DFT results

face-centered cubic Rh(100)/scheelite-type CaZnF₄(001); r²SCAN+rVV10; shortest film–substrate distance 2.18 Å; interfacial dipole shift 0.15 eV
P42/mnm IrO2(100) on I-42d CdSnAs2(101); r²SCAN+rVV10 with HSE06 band edges (remark: this method failed a lab check: a barrier's change between two metals on one substrate); Schottky barrier height for electrons 0.12 eV; Schottky barrier height for holes 0.08 eV
GaN covered by amorphous Nb₀.₇Hf₀.₃O₂.₀₁N₀.₂₂; dielectric-dependent PBE0 (remark: a learned potential made the glass); computed insulator bandgap E_g 4.440 eV
cubic GaP(111)B/trigonal SnS₂(0001); r²SCAN+rVV10; ideal work of separation (W_sep) 0.54 J/m^2; shortest film–substrate distance 2.30 Å; interfacial dipole shift -0.76 eV
Ti₅Ge₃/4H-SiC(0001̄) Schottky contact; r²SCAN; specific interfacial energy 1.94 J/m^2
V2AlC on ZnO(0001); r²SCAN; specific interfacial energy -2.32 J/m^2
orthorhombic Pb₂OClF(010)/monoclinic Sb₂AsS₂(201̄) heterostructure; r²SCAN+rVV10 with HSE06 band edges; VBO (Pb₂OClF relative to Sb₂AsS₂) -2.71 eV; CBO (Pb₂OClF relative to Sb₂AsS₂) 0.02 eV
Ag(001)/Nb₂O₅(100) (B-type pentoxide structure) interface; r²SCAN+rVV10; interface distance d_int 2.16 Å
4H-SiC covered by amorphous Hf₀.₆Mg₀.₄O₁.₃₇N₀.₁₅; r²SCAN with hybrid band edges (remark: a learned potential made the glass); ΔE_v (hole barrier) 1.582 eV
Lu deposited on amorphous HfO₂; r²SCAN (remark: a learned potential made the glass; this method failed a lab check: effective work function on HfO₂); effective work function 3.355 eV
P in place of Si at the interface of C49-TiSi2(021) on Si(110), 1.19×10¹⁴ per cm²; HSE06 (remark: the contact is strongly strained; an idealized interface; the same calculation in r2SCAN failed its lab check); total energy with the impurity replacing Si in the interior of Si minus that with it at the main interface site 1.16 eV; relative energy (Si site in the 3rd Si atomic layer vs. main interface site) 0.68 eV; relative energy of the impurity replacing Si in the fourth C49-TiSi₂ atomic layer, with respect to the main interface site 0.00 eV; substitutional impurity energy on the Si site in bulk C49-TiSi₂, relative to the main interface site 0.57 eV
post-perovskite CaPtO₃(010)/rhombohedral MoS₂(0001); r²SCAN+rVV10; ideal work of separation (W_sep) 0.71 J/m^2; shortest film–substrate distance 2.81 Å; interfacial dipole shift -2.88 eV
orthorhombic NiGe(011)/orthorhombic Si₂N₂O(110); r²SCAN+rVV10 (remark: this method failed a lab check: work of separation); ideal work of separation (W_sep) 1.53 J/m^2
Fm-3m Pt(100) on Pbcn MgTe2O5(110); r²SCAN+rVV10 with HSE06 band edges (remark: this method failed a lab check: a barrier's change between two metals on one substrate); Schottky barrier height for electrons 2.64 eV; Schottky barrier height for holes 0.63 eV
W₃Sr deposited on amorphous HfO₂; r²SCAN (remark: a learned potential made the glass; this method failed a lab check: effective work function on HfO₂); effective work function 3.125 eV
hexagonal GaN(101̄0)/orthorhombic KCuO₂(110); r²SCAN+rVV10; ideal work of separation (W_sep) 1.00 J/m^2; shortest film–substrate distance 2.01 Å; interfacial dipole shift 3.02 eV
cubic LaPd₃(100)/scheelite HfGeO₄(001); r²SCAN+rVV10 (remark: this method failed a lab check: work of separation); ideal work of separation (W_sep) 1.81 J/m^2
cubic ZrO₂(111)/trigonal CaCd₂Sb₂(0001); r²SCAN+rVV10; ideal work of separation (W_sep) 0.42 J/m^2; shortest film–substrate distance 2.52 Å; interfacial dipole shift -0.51 eV
anti-K2NiF4-type Ca₄P₂O(101)/proustite Ag₃AsS₃(112̄0); r²SCAN+rVV10; ideal work of separation (W_sep) 1.35 J/m^2; shortest film–substrate distance 2.49 Å; interfacial dipole shift -1.87 eV
ML ZrNCl contacted by Pt(111); r²SCAN+rVV10 with HSE06 band edges (remark: this method failed a lab check: a barrier's change between two contacts, against spectra); Schottky barrier height for electrons 0.667 eV; Schottky barrier height for holes 2.214 eV
monoclinic Ta₂O₅(100)/cubic LaAlO₃(110); r²SCAN+rVV10; ideal work of separation (W_sep) 1.27 J/m^2; shortest film–substrate distance 1.92 Å; interfacial dipole shift 1.22 eV
W(110) on LaOCl(001) (matlockite structure); r²SCAN+rVV10 (remark: this method failed a lab check: a work of adhesion's change between two substrates); separation work 0.60 J/m^2; work of adhesion (capped at twice the metal surface energy) 0.60 J/m^2; contact angle θ 148 degrees
InAs₀.₈₇₅Sb₀.₁₂₅/Al₀.₁₂₅Ga₀.₈₇₅Sb heterojunction on a (110) InAs substrate; HSE06+SOC; CBO (Al₀.₁₂₅Ga₀.₈₇₅Sb relative to InAs₀.₈₇₅Sb₀.₁₂₅) 0.991 eV; VBO (InAs₀.₈₇₅Sb₀.₁₂₅ relative to Al₀.₁₂₅Ga₀.₈₇₅Sb) -0.402 eV; computed energy gap of InAs₀.₈₇₅Sb₀.₁₂₅ 0.151 eV; computed energy gap of Al₀.₁₂₅Ga₀.₈₇₅Sb 0.741 eV
tetragonal SnO₂(100)/cubic CaO(100) heterostructure; r²SCAN+rVV10 with HSE06 band edges; VBO (SnO₂ relative to CaO) -2.55 eV; CBO (SnO₂ relative to CaO) -5.01 eV
HfC/InGaAs₂(110) Schottky contact; r²SCAN with HSE06 band edges (remark: this method failed a lab check: a barrier's change between two contacts on one III–V crystal; this method failed a lab check: a barrier's change between two nitrides or other such compounds on Si or Ge); Schottky barrier height for electrons -0.25 eV; Schottky barrier height for holes 0.77 eV
tetragonal KN₃(100)/trigonal PtS₂(0001) heterostructure; r²SCAN+rVV10 with HSE06 band edges; VBO (KN₃ relative to PtS₂) -0.50 eV; CBO (KN₃ relative to PtS₂) 3.82 eV
monoclinic V₂O₅(001)/orthorhombic KAuO₂(011); r²SCAN+rVV10; ideal work of separation (W_sep) 0.46 J/m^2; shortest film–substrate distance 2.69 Å; interfacial dipole shift 2.05 eV
R-3m CdCN2(01-12) on F-43m ZnTe(100); r²SCAN+rVV10 with HSE06 band edges; VBO (CdCN₂ relative to ZnTe) -1.18 eV; CBO (CdCN₂ relative to ZnTe) 0.38 eV
cubic ScAs(100)/cubic NaCl(100); r²SCAN+rVV10 (remark: this method failed a lab check: work of separation); ideal work of separation (W_sep) 0.78 J/m^2
Ru(0001)/Li₂O(111) (antifluorite structure) interface; r²SCAN+rVV10 with HSE06 band edges; Schottky barrier height for electrons 5.11 eV
rhombohedral RbHoO₂(0001)/tetragonal NbO₂(100) heterostructure; r²SCAN+rVV10 with HSE06 band edges (remark: 4f levels left out); VBO (RbHoO₂ relative to NbO₂) 0.35 eV; CBO (RbHoO₂ relative to NbO₂) 3.90 eV
orthorhombic NiSi(001)/t-HfO₂(001); r²SCAN+rVV10 (remark: this method failed a lab check: work of separation); ideal work of separation (W_sep) 1.66 J/m^2